We ran DFT (r2SCAN) on CaCu8Sb4 [I4/m] and found that its mean imaginary dielectric constant ε₂ due to interband transitions at wavelengths of 800 to 2500 nm is 24.
When Ba2Ga2Al3 [C2/m] is calculated with DFT (r2SCAN), the mean imaginary dielectric constant ε₂ due to interband transitions at wavelengths of 800 to 2500 nm is 20.
When ScCo4Ge6 [I-42m] is calculated with DFT (r2SCAN), the mean imaginary dielectric constant ε₂ due to interband transitions at wavelengths of 800 to 2500 nm is 16.
When Li7Sn2 [Cmmm] is calculated with DFT (r2SCAN), the mean imaginary dielectric constant ε₂ due to interband transitions at wavelengths of 800 to 2500 nm is 13.